Calculated properties

Mg4CdZnTe2Se4 (space group P2_1, no. 4)
functional: r2SCAN+rVV10
volume: 28 Å^3/atom

Mg3Sc2Al8Te8S10 (space group P-3m1, no. 164)
functional: HSE06+D3
calculated lowest direct bandgap: 3.01 eV
calculated fundamental gap including spin–orbit effects: 2.57 eV
calculated density: 3.77 g/cc
energy above the lowest-energy combination of other phases: 47 meV/atom

dipotassium heptafluoroniobate (space group P2_1/c, no. 14), (001)-oriented surface
functional: r2SCAN
surface energy σ: 0.2 J/m²

TlNiCo2S6 (space group P-31m)
functional: r2SCAN
formation energy per atom: -0.4 eV per atom

AlZr6N8 (space group Fm-3m)
functional: r2SCAN
formation energy per atom: -1.8 eV per atom

Y3PdAg (space group R3, no. 146)
functional: r2SCAN
calculated energy gap: 0.0 eV

W2Si (space group P4/nmm, no. 129)
functional: vdW-DF-cx
formation energy per atom: -0.2 eV per atom

KNd12Co12Si12 (space group Cmmm, no. 65)
functional: r2SCAN+rVV10
remark: 4f moments left out
magnetization M: 0.0 μB per atom

YHf2 (space group P6/mmm, no. 191), (21-31)-oriented surface
functional: r2SCAN
work function φ: 3.3 eV

Li6Nb7O14 (space group P6_3/m, no. 176), (0001)-oriented surface
functional: r2SCAN
work function φ: 1.7 eV

VAs2O5 (space group C2/c, no. 15)
functional: r2SCAN+U
volume: 14 Å^3/atom

OsW11O36 (space group P4mm, no. 99)
functional: HSE06
calculated density: 6.98 g/cc
energy above the lowest-energy combination of other phases: 24 meV/atom

Ni8CrGe7Te8O48 (space group P1, no. 1)
functional: r2SCAN+U
volume: 11 Å^3/atom

W3Mo3Re2Si16 (space group Pmmm)
functional: r2SCAN
G: 183 GPa
Young modulus: 433 GPa

ScRu2Al2 (space group I4/mmm)
functional: r2SCAN
compression modulus: 165 GPa

Hf7SnO16 (space group P1, no. 1)
functional: r2SCAN
volume: 12 Å^3/atom